Computed values

amorphous phase of Ta₃N₅, one He atom, lowest-energy site in one cell, centered 2.6 Å from the nearest atom of the pristine glass, shortest contact He–N 2.61 Å; PBE0-D3(BJ) on r2SCAN+rVV10 geometries (remark: not checked against measurements; a learned potential made the glass); E(host + dissolved gas) − E(host) − E(free gas) 0.11 eV
the reaction SiH3SiH2SiH2* → SiH3SiH2* + SiH2* on Si-terminated HfSi(210) (axes b < c < a); optB88-vdW//rev-vdW-DF2 (remark: not checked against measurements; an adsorbate has partly split); reaction energy for separately adsorbed reactants and products -0.25 eV
clean Si(100)-p(2×2) surface with asymmetric dimers, N atom (in C2H6N; bonded to 2 C, and to Si of the surface) of the adsorbed product of the step HfCp(NMe2)3 → Hf(C5H5)(NMe2)2* + NMe2*, surface coverage 0.85 nm⁻²; PBEsol ΔSCF on r2SCAN+rVV10 geometries (remark: not checked against measurements; the product may have lower forms); N 1s CLS referenced to N bonded to 2 C and Hf in free CpHf(NMe2)3, average of 3 like atoms 0.14 eV
orthorhombic ZrSi₂ (space group Cmcm), niobium-for-silicon substitution (Nb_{Si}), most favorable crystallographically distinct site; r2SCAN; partial charge on niobium from Bader analysis 0.42 e; Nb magnetic moment 0 μB; relaxation volume 8.8 Å³; minimum Nb-Si distance 2.68 angstrom; minimum Nb-Zr distance 2.78 angstrom
N₂H₄* → 2 NH₂* on Cl-precovered Mo(321) (7.2 Cl/nm²), surface cell area 1.11 nm²; r2SCAN+rVV10//rev-vdW-DF2 (remark: the same calculation in rev-vdW-DF2 missed its lab check on clean surfaces' barriers); activation energy from the adsorbed reactant 0.64 eV; E_a of the reverse step, with the products adsorbed apart as the reference 3.54 eV; change in apparent activation energy relative to the clean surface, both measured from the gas phase 0.54 eV
near-interface Ga dangling bond backed by three N, Al₂O₃ on Al₀.₂₅Ga₀.₇₅N(0001), 0.9 Å into the Al0.25Ga0.75N from interface 1, the Ga face, (0001), of Al0.25Ga0.75N against Al2O3, total charge 0, reaction: among the atoms of Ga-F + H2O, a step that breaks Ga-F, O-Al, Al-F and O-H and forms O-H, Al-O and Al-F; RPBE (remark: one path at one site in one model; a more direct path may be much lower; not checked against measurements); E_TS − [E(neutral passivated site) + E(H₂O, gas)] 2.20 eV
bare W(110) slab, one impact of a neutral 50 eV Ar atom, angle to normal: 55°, impact parameters: 1.28 Å and 1.59 Å (two top-layer W atoms), slab temperature: 0 K; r2SCAN molecular dynamics (remark: not checked against measurements; one trajectory, not a mean); number of unhealed bond breaks in the slab 0.00
substitutional P on Si sites at the (114)[11̄0] symmetric tilt grain boundary of C11b-WSi₂, Si substitutional site, 1.9 Å off the boundary plane, 1 solute/0.82 nm²; r2SCAN (remark: not checked against measurements); ΔE_seg from a substitutional site in bulk WSi₂ (negative = attractive) -0.49 eV
baddeleyite-type HfO₂, nitrogen-for-oxygen substitution complexed with a copper interstitial (N_{O}–Cuᵢ), charge -1, spin 1/2, on the O site with 4 Hf at a mean 2.20 Å, about C1 symmetry, nucleus: O with 1 Cu at 1.97 Å and 3 Hf at 2.10 to 2.20 Å, 1.97 Å from the atom with the most spin; HSE06 (remark: this charge is never the stable one); ¹⁷O A_iso -23.2 MHz; anisotropic ¹⁷O hyperfine coupling constant b (A∥ = a + 2b) -10.4 MHz; eQV_zz/h at the ¹⁷O nucleus -1.76 MHz; η_Q 0.68; atomic spin population (Voronoi partitioning) 0.064 electrons; s-orbital spin population in the atom's PAW sphere 0.003 electrons
surface decomposition of N(CH₃)₃* to CH₃N(CH₂)CH₃* + H* on the Al termination of Ni₂Al₃(101̄1); rev-vdW-DF2; carbon-hydrogen distance in the activated complex (bond being broken) 1.51 angstrom; imaginary frequency of the transition state (magnitude, rigid slab) 1389 cm⁻¹; net Bader charge of the adsorbate at the transition state -0.82 e; zero-point vibrational energy correction to the forward reaction barrier -0.21 eV
bare Cu(111), gain peak (mostly the C-H stretch of CH3 bonded to N) in the infrared difference spectrum (after less before, reacting groups only, field normal to the surface, 20 cm-1 line width) of the step SiMe3(NMe2) → SiMe3* + NMe2*, 0.9 nm² cell; r2SCAN+rVV10 (remark: such values missed their lab check in r2SCAN+rVV10; the product may have lower forms); wave number (harmonic) 2975 cm⁻¹
amorphous Ga-Zn oxide (Ga:Zn = 5:1), O atom (bonded to 2 Ga and 1 Zn; 3.87 Å from the defect) at an O vacancy holding one H (charge -1; as H on metal; the missing O was bonded to 3 Ga; nearest metals Ga at 1.6 Å, Ga at 1.7 Å, Ga at 2.1 Å, Ga at 3.2 Å and Ga at 3.6 Å); r2SCAN (remark: not checked against measurements; a learned potential made the glass; metals trap two of the electrons; without the cell's charged background, about 0.2 eV higher per unit of positive charge; with the core hole its sign may differ); initial-state O 1s binding energy relative to the average for oxygen in the defect-free film -0.25 eV; O 1s binding energy shift in the initial-state approximation, relative to the same atom without the defect 0.09 eV
Ga dangling bond with three N back-bonds plus an added H atom near the interface between Si₃N₄ and the polar faces of Al₀.₂₅Ga₀.₇₅N, 0.6 Å from interface 1 on the Al₀.₂₅Ga₀.₇₅N side, metal-face Al₀.₂₅Ga₀.₇₅N(0001) in contact with Si₃N₄; HSE06 (remark: one site in one model; a lower structure may be missing; not checked against measurements); energy released on binding a free H atom with the Fermi level in the middle of the Al₀.₂₅Ga₀.₇₅N band gap 2.46 eV
BiSbTe3 (space group P2/m), Si on Sb's site, an ordered alloy; DD-RSH-CAM (remark: a charge may not be stable; a further charge may be stable; this method missed its lab check); most positive thermodynamically stable charge state 1 e; minimum stable charge state -1 e
hydrogenated silicon-rich silicon nitride (SRN, a-SiN:H, H atomic fraction 13%) represented by Si₅₂N₅₆H₁₆, reaction Si-Si + NH3 → Si-NH2 + H-Si of one molecule with one Si-Si bond, a single Si–Si bond, 2.37 Å, chosen for a low product, whose attacked Si has 3 N and 1 Si nearest neighbours and whose leaving Si has 3 N and 1 Si at angles of 98°, 98° and 117° to it; r2SCAN+rVV10 (remark: barely checked against measurements; the glass is a bond-switching model; other bonds change too; probably about 0.2 eV too low, to judge by coupled cluster on molecules; includes the molecule's move from another atom, where it may react more easily); barrier height from the molecule's lowest-energy configuration adjacent to the bond 1.83 eV
regular O atom (as a self-trapping site) near the interface of amorphous Al2O3 on amorphous InGaZn4O7, 3.0 Å deep in the a-Al₂O₃ layer measured from interface 1, bonded to 2 Al; HISS (remark: one site in one model; shallow levels aren't counted); stable charge state at the a-InGaZn₄O₇ VBM 1 e; stable charge state with the Fermi level at the conduction band minimum of a-InGaZn₄O₇ 0.00 e